DFT results

LDA predicts that monoclinic Ba2In2O5 (barium indium oxide) (P21/c, no. 14) has an energy of formation of -2.22 eV/atom.
r²SCAN predicts that orthorhombic Ag2 O2 Zn1 (Ibam, no. 72) (remark: doubtful) has a static permittivity of 7.0.
PBEsol predicts that tetragonal Mg2 Pb1 Sb4 Si1 (I-4, no. 82) (-0.8% biaxial strain in the (001) plane) has an energy relative to the unstrained cell of 0.590 meV/atom and a mean in-plane stress, positive in tension of -0.364 GPa.
r²SCAN+rVV10 gives rhombohedral Hf1 O3 Sn1 (R3m, no. 160) a theoretical band gap of 3.11 eV.
RPA@r²SCAN gives cubic Al1 Ni1 Ru1 Sc1 (F-43m, no. 216) an energy of formation of -0.65 eV/atom.
PBEsol+U gives CaYIr2Al (C2) a density of states within about 0.4 eV of the Fermi level of 0.490 states/eV per atom.
HSE06 predicts that trigonal Al2 Ga1 N6 Sc3 (P3m1, no. 156) (on the lattice of In3GaAl2N6) has a mean distance to the nearest neighbour of 1.991 Å and a mean distance from the Sc site to its 4 nearest neighbours of 2.088 Å.
r²SCAN predicts that monoclinic Al2 In1 (C2/m, no. 12) has a lowest optical phonon at the zone centre (negative if imaginary) of 29.68 cm⁻¹.